Relaxed structures from a DFT study of N on O's site near the interface of amorphous HfO2 on amorphous InGa3Zn2O8

They can include metastable forms and reference structures, such as a clean host or a free molecule. Learned potentials proposed many of the starting structures, and made any amorphous part.

A periodic cell (Ga60Hf80In20NO319Zn40, charge -1), relaxed in HSE06:
520
Lattice="11 11 0 -11 11 0 0 0 25.96" pbc="T T T"
O -4.758 8.416 0.018
O 6.25 8.411 0.018
Ga 0.854 4.856 0.158
Ga 0.857 15.858 0.157
O 0.638 1.351 0.404
O 0.641 12.351 0.4
Ga -9.21 9.374 0.562
Ga 1.79 9.372 0.562
O 4.5 5.756 0.734
O -6.716 10.994 0.663
O 4.281 10.993 0.663
O 4.496 16.76 0.734
O 0.469 19.108 0.845
O -0.737 5.852 0.928
O 0.459 8.115 0.851
O -7.579 8.467 0.91
O 3.422 8.464 0.907
O -0.737 16.853 0.928
Zn -6.237 12.894 0.992
Zn 4.761 12.894 0.993
In -1.244 2.445 1.111
In -1.239 13.441 1.11
O -3.289 9.971 1.29
O 7.712 9.973 1.289
O 1.813 5.518 1.645
O 1.813 16.515 1.647
O -3.83 5.853 1.701
Zn -3.705 11.855 1.689
Zn 7.294 11.857 1.69
O -3.825 16.853 1.7
Zn -3.94 7.971 1.776
Zn 7.065 7.971 1.778
In -1.221 9.8 1.826
In 9.778 9.805 1.83
O -9.964 10.377 1.957
O 1.041 10.379 1.956
Ga -6.511 9.776 2.09
Ga 4.488 9.776 2.09
O -4.784 13.621 2.137
O 6.215 13.62 2.139
Zn -5.305 15.581 2.073
Zn 5.695 15.58 2.076
Ga -9.599 12.293 2.155
Ga 1.405 12.291 2.152
O -7.851 13.031 2.19
O 3.151 13.03 2.193
Ga 0.498 6.775 2.251
Ga 0.498 17.774 2.251
O 0.588 3.03 2.403
In 3.455 6.765 2.448
O -2.007 7.782 2.35
O 0.588 14.023 2.408
In 3.454 17.767 2.449
O -2.001 18.785 2.351
O -2.104 3.732 2.549
Ga -2.119 5.62 2.531
O -1.653 11.854 2.473
O 9.349 11.858 2.474
O -2.1 14.73 2.546
Ga -2.115 16.618 2.53
Zn 2.607 3.85 2.695
Zn 2.607 14.85 2.697
O -5.795 8.08 2.86
O 5.204 8.077 2.86
O 5.766 11.049 2.973
O -5.232 11.051 2.978
O 1.713 7.846 3.133
O 1.709 18.847 3.135
O 4.216 4.912 3.364
O 4.215 15.914 3.366
O -0.416 5.797 3.536
O -7.667 10.168 3.473
O 3.336 10.165 3.477
O -0.415 16.792 3.535
Zn -3.452 13.875 3.612
Zn 7.547 13.871 3.619
Ga -9.498 9.65 3.733
Ga 1.504 9.648 3.733
Zn -6.957 12.008 3.71
Zn 4.044 12.006 3.713
Ga 0.15 4.075 3.891
Ga 0.15 15.071 3.895
O -0.713 9.63 3.97
O -0.716 20.637 3.974
O 1.166 11.742 4.092
O -9.837 11.752 4.089
O -2.821 6.046 4.296
O -2.819 17.046 4.295
In -1.967 7.955 4.495
Ga -4.263 10.643 4.461
Ga 6.734 10.642 4.457
In -0.92 11.777 4.506
In 10.077 11.784 4.511
In -1.963 18.955 4.497
O 1.885 4.289 4.558
O 1.885 15.291 4.561
Ga -5.574 7.873 4.713
Ga 5.429 7.868 4.712
O -3.921 8.879 4.676
O 7.08 8.877 4.673
O 3.462 6.897 4.881
O -2.981 11.946 4.944
O 8.008 11.96 4.927
O 3.468 17.905 4.877
O -0.76 2.962 5.032
O -0.757 13.948 5.032
O -4.401 14.562 5.086
O 6.587 14.571 5.084
Ga 3.454 5.054 5.158
Ga 3.451 16.061 5.16
O -7.325 12.956 5.282
O 3.67 12.954 5.286
Ga -3.791 5.191 5.553
O 1.601 9.283 5.586
Ga -3.784 16.186 5.553
O 1.601 20.29 5.584
O -5.11 6.436 5.718
O 5.888 6.423 5.707
O -5.141 11.225 5.969
O 5.85 11.224 5.96
In -9.102 12.239 6.029
In 1.9 12.22 6.031
Ga 2.754 8.014 6.137
Ga 2.754 19.021 6.133
Zn -5.937 13.899 6.169
Zn 5.052 13.906 6.172
O -6.433 8.686 6.339
O 4.567 8.678 6.338
O -1.28 7.891 6.448
O -1.272 18.888 6.445
O -0.204 0.321 6.561
O -0.206 11.304 6.561
Zn 0.009 9.301 6.698
Zn 0.008 20.311 6.701
Ga -0.56 3.398 6.802
O 4.067 4.522 6.83
Ga -3.566 12.082 6.765
Ga 7.424 12.093 6.751
Ga -0.554 14.383 6.8
O 4.059 15.531 6.834
Ga -6.261 10.369 7.114
Ga 4.743 10.361 7.115
O 1.047 2.641 7.311
O -0.463 5.143 7.287
O -3.06 5.184 7.266
O 1.041 13.608 7.323
O -0.447 16.131 7.251
O -3.046 16.167 7.264
Zn -5.346 7.221 7.423
Zn 5.652 7.21 7.414
O -7.972 10.997 7.384
O 3.025 10.978 7.389
O -1.932 2.331 7.546
Ga -1.884 6.607 7.62
O -4.687 13.309 7.569
O -1.916 13.313 7.568
O 6.304 13.313 7.563
Ga -1.881 17.604 7.616
O 2.046 7.412 7.718
O 8.29 10.753 7.749
O 2.06 18.402 7.708
O -2.703 10.747 7.784
O -3.599 7.642 8.227
O 7.397 7.626 8.197
Ga -1.1 11.638 8.194
Ga 9.878 11.658 8.185
Zn 0.92 5.88 8.29
Zn 0.924 16.879 8.267
O -5.223 10.393 8.61
O 5.785 10.383 8.604
O 0.445 20.76 8.646
In -3.321 3.601 8.67
O 0.415 9.783 8.668
In -3.314 14.594 8.671
Ga 4.204 4.656 8.771
Ga 7.465 9.389 8.842
Ga 4.196 15.662 8.777
O 4.539 6.633 8.886
O -6.457 6.655 8.898
Ga -3.558 9.404 8.859
Ga -8.792 10.325 8.899
Ga 2.205 10.316 8.908
Zn 1.769 2.638 9.023
Zn 1.783 13.636 9.024
O -0.802 6.894 9.21
Zn -5.546 12.546 9.194
Zn 5.48 12.521 9.19
O -7.234 13.869 9.159
O 3.772 13.863 9.159
O -0.777 17.845 9.19
Ga 2.85 7.367 9.462
Ga 2.846 18.379 9.457
O 2.363 5.446 9.608
O -7.537 9.168 9.584
O 3.461 9.154 9.584
O -4.986 15.62 9.558
O 6.002 15.634 9.554
O 2.376 16.437 9.588
Ga -0.276 8.675 10.02
O 8.959 9.231 10.039
O -9.044 11.766 9.965
O 1.957 11.757 9.975
O -1.1 11.974 10.024
O 9.901 11.997 9.994
Ga -0.262 19.669 10.004
O -2.053 9.312 10.128
O -3.823 13.041 10.084
O 7.177 13.058 10.078
In -4.69 6.629 10.207
In 6.316 6.627 10.199
O -2.146 4.177 10.409
O -2.124 15.138 10.432
O -4.578 8.826 10.483
O 6.42 8.805 10.467
O 1.34 7.816 10.616
O 1.35 18.793 10.613
Ga -1.449 5.863 10.677
Ga -6.137 9.883 10.679
Ga 4.873 9.866 10.672
Ga -1.438 16.85 10.665
O 1.097 3.125 10.751
O -6.183 11.704 10.784
O 4.825 11.687 10.777
O 1.122 14.128 10.757
Ga -2.691 11.933 11.014
Ga 8.294 11.936 11.03
Zn -10.531 11.437 11.106
Zn 0.479 11.43 11.126
O -2.852 17.832 11.138
O -2.859 6.857 11.167
In -7.714 12.975 11.23
In 3.316 12.985 11.214
Ga 1.816 4.764 11.413
Ga 1.836 15.79 11.395
Zn -3.752 14.476 11.545
Zn 7.232 14.494 11.544
O 3.508 3.989 11.718
O -0.029 5.327 11.692
Ga -3.05 8.798 11.681
Ga 7.947 8.802 11.687
O 3.524 15.011 11.707
O -0.02 16.305 11.687
O 5.041 6.648 11.849
O 0.081 20.576 11.805
O -5.929 6.669 11.878
O 0.088 9.581 11.861
In -0.717 14.143 12.037
In -0.746 3.148 12.065
O -3.303 10.68 12.207
N 7.957 10.627 12.297
O -6.47 9.379 12.395
O 4.522 9.359 12.386
Ga 4.706 5.037 12.531
Ga 1.13 8.01 12.508
O -2.639 13.101 12.495
O 8.348 13.176 12.489
Ga 1.102 19.058 12.511
Ga 4.699 16.06 12.555
O -0.087 1.234 12.794
O 2.109 6.299 12.849
O -0.028 12.274 12.802
O 2.11 17.323 12.845
O -8.244 11.925 12.927
O 2.801 11.937 12.926
O -4.771 15.117 12.956
O 6.216 15.136 12.963
Zn 9.85 10.493 13.082
Zn 5.671 8.023 13.184
Zn -5.307 8.055 13.191
O 1.21 3.666 13.317
O 1.268 14.697 13.332
O -0.404 7.384 13.433
O 7.56 8.085 13.351
O -3.398 8.231 13.37
O -0.42 18.376 13.401
Zn -0.613 10.406 13.468
Zn -7.566 10.217 13.621
Zn 3.458 10.212 13.625
O -1.343 4.263 13.813
O -1.29 15.199 13.816
Hf 0.263 5.492 13.888
Hf 0.266 16.514 13.871
Hf 1.445 1.839 14.123
O 2.102 8.602 14.071
Hf -3.592 11.79 14.088
Hf 7.421 11.762 14.131
Hf 1.532 12.912 14.102
O 2.079 19.629 14.08
O 4.326 5.226 14.388
O 4.329 16.243 14.41
Zn -2.091 7.396 14.527
Zn -2.108 18.395 14.527
Hf 3.18 6.9 14.721
O -2.065 10.683 14.721
O -5.301 13.023 14.701
O 5.712 13.019 14.709
Hf 3.18 17.92 14.718
O 8.947 10.646 14.851
O -6.076 7.937 14.97
O 4.908 7.928 14.979
Hf -5.201 15.019 15.027
Hf 5.816 15.018 15.029
O 0.557 10.832 15.063
O -10.329 11.021 15.202
O -4.852 10.618 15.275
O 6.112 10.601 15.284
O -2.558 13.125 15.339
O 8.443 13.115 15.348
O 1.687 5.632 15.393
O 1.673 16.656 15.374
O -7.63 10.513 15.539
O 3.313 10.561 15.527
O -8.092 13.335 15.512
O 2.976 13.392 15.509
O 0.161 2.441 15.645
O -3.602 5.024 15.612
O -3.618 16.048 15.592
O -0.896 16.931 15.628
O -0.865 5.906 15.659
O 0.323 13.251 15.727
Hf -1.747 3.995 15.838
Hf -1.812 15.056 15.821
Hf -9.429 9.493 16.142
Hf 1.581 9.459 16.148
Hf -1.069 11.849 16.103
Hf 9.961 11.851 16.113
Hf -6.41 11.982 16.106
Hf 4.596 11.989 16.105
O -3.034 7.87 16.157
O -3.048 18.857 16.177
Hf -4.824 8.845 16.425
Hf 6.171 8.84 16.43
O 2.695 7.662 16.609
O 2.699 18.658 16.605
O 0.007 8.111 16.711
O 0.01 19.117 16.696
O -5.564 14.943 17.009
O 5.437 14.944 17.022
Hf 1.803 3.008 17.138
Hf 0.71 6.212 17.099
Hf 1.816 13.991 17.146
O -0.023 15.124 17.093
Hf 0.706 17.218 17.08
O 0 4.142 17.174
O -5.498 7.172 17.544
O -0.876 10.381 17.49
O 10.146 10.374 17.515
O 5.485 7.17 17.553
O -5.06 12.198 17.604
O 5.937 12.197 17.61
O -2.519 4.268 17.732
Hf -1.855 8.484 17.738
O -2.537 15.273 17.725
Hf -1.852 19.498 17.73
Hf -4.117 5.599 17.778
Hf -4.126 16.621 17.793
O -1.477 1.836 17.902
O -6.028 9.689 17.941
O -3.492 9.692 17.887
O 4.958 9.685 17.94
O 7.5 9.694 17.89
O -8.787 10.046 17.898
O 2.176 10.081 17.89
O -1.479 12.834 17.88
O -7.492 12.907 17.888
O 3.498 12.89 17.891
O 2.221 4.824 18.031
O 2.193 15.82 18.019
Hf -7.31 8.078 18.424
Hf 3.69 8.072 18.438
O 1.057 1.718 18.474
O 1.048 12.752 18.532
O -2.739 6.839 18.685
O -2.746 17.846 18.689
Hf -5.719 13.84 18.783
Hf 5.283 13.839 18.788
Hf -0.948 3.645 18.945
Hf -0.939 14.648 18.915
O -0.232 16.766 18.922
O -0.223 5.779 18.955
O 1.667 7.51 18.999
O 1.664 18.508 18.993
Hf -4.593 10.927 19.197
Hf 6.404 10.926 19.202
Hf -0.921 11.413 19.24
Hf 10.076 11.41 19.249
Hf -8.314 11.491 19.29
Hf 2.679 11.496 19.306
O 6.113 15.743 19.419
O -4.905 15.758 19.411
O -0.859 8.443 19.549
O -0.859 19.433 19.544
O 3.842 6.452 19.679
O 3.84 17.441 19.659
O -4.086 13.095 19.791
O 6.912 13.09 19.798
Hf 1.784 5.613 19.925
Hf 1.782 16.617 19.915
O -6.368 11.926 19.975
O 4.626 11.928 19.984
O -7.728 9.407 20.097
O 3.263 9.414 20.096
O -2.636 10.804 20.105
O 8.357 10.801 20.109
O -10.207 10.783 20.163
O 0.783 10.784 20.171
O 0.76 3.869 20.317
O -2.127 4.529 20.319
O 0.742 14.886 20.323
O -2.126 15.526 20.292
O -1.114 13.069 20.446
O -6.785 14.44 20.435
O 4.209 14.442 20.434
Hf -1.535 17.512 20.444
O -1.096 2.062 20.462
Hf -1.536 6.517 20.454
Hf 0.973 8.771 20.513
Hf 0.975 19.77 20.505
O 6.138 9.749 20.921
O -4.858 9.755 20.919
O -8.62 12.593 21.11
O 2.369 12.599 21.122
Hf 4.738 5.327 21.175
Hf 4.733 16.333 21.168
O 0.409 6.8 21.288
O -2.944 7.699 21.33
Hf -3.42 14.275 21.27
Hf 7.557 14.285 21.275
O 0.409 17.795 21.274
O -2.939 18.694 21.329
Hf 0.583 2.266 21.534
Hf 0.568 13.274 21.526
O 2.66 16.602 21.741
O 2.659 5.596 21.751
Hf -2.907 9.643 21.796
Hf 8.094 9.638 21.796
Hf -6.623 9.057 21.862
Hf 4.375 9.054 21.865
O -0.734 9.478 21.932
O -0.734 20.483 21.924
O -4.381 4.931 21.989
O -5.72 7.191 22.006
O 5.285 7.187 22.012
Hf -6.782 13.006 21.987
Hf 4.209 13.008 21.991
O -4.371 15.923 21.979
O 2.284 8.446 22.148
O 2.279 19.447 22.145
O -1.879 5.75 22.526
O -6.753 10.971 22.53
O 4.242 10.969 22.53
O -4.775 13.154 22.508
O 6.214 13.159 22.514
O -1.875 16.738 22.509
O -2.317 2.808 22.901
O -2.304 13.804 22.902
O -6.766 14.966 22.897
O 4.226 14.97 22.897
Hf -3.783 6.705 22.955
Hf -3.778 17.697 22.951
O 0.488 3.454 23.125
Hf 1.629 6.778 23.072
O 0.486 14.458 23.122
Hf 1.628 17.778 23.065
O 0.432 0.93 23.241
O 0.427 11.934 23.238
O -3.874 8.748 23.453
O 7.135 8.739 23.457
O -2.338 10.753 23.486
O 8.661 10.75 23.485
Hf -0.346 10.152 23.736
Hf -0.348 21.15 23.732
Hf -1.324 4.337 23.821
Hf -1.324 15.344 23.824
O 0.341 8.216 23.979
O -6.752 8.93 24.017
O 4.255 8.928 24.017
O -7.834 12.711 24.018
O 3.165 12.71 24.021
O 0.337 19.215 23.972
O 3.089 6.359 24.413
Hf -3.9 13.228 24.407
Hf 7.095 13.233 24.41
O 3.086 17.361 24.408
O 0.29 5.794 24.494
O -5.231 5.981 24.467
O 5.773 5.976 24.466
O 0.293 16.795 24.493
Hf -7.071 10.866 24.562
Hf 3.927 10.865 24.562
Hf 1.276 2.167 24.68
O -4.913 11.33 24.71
O 6.086 11.33 24.71
Hf 1.274 13.171 24.674
Hf 4.134 4.49 24.771
O -2.597 6.751 24.769
Hf 4.132 15.494 24.77
O -2.585 17.725 24.757
O -2.982 3.998 24.98
O -9.075 10.32 24.974
O 1.924 10.316 24.972
O -2.984 14.992 24.977
Hf -3.512 9.937 25.127
Hf 7.488 9.938 25.126
Hf -0.822 7.364 25.385
Hf -6.395 7.465 25.361
Hf 4.611 7.462 25.36
O -5.582 14.022 25.407
O 5.416 14.026 25.409
Hf -0.82 18.365 25.384
O -0.337 3.495 25.52
O 2.321 3.825 25.46
O -1.402 9.434 25.49
O -0.336 14.498 25.521
O 2.32 14.827 25.458
O -1.403 20.43 25.489
Zn -3.783 5.53 25.792
Zn -3.781 16.525 25.791
O -2.779 12.366 25.896
O 8.219 12.369 25.896
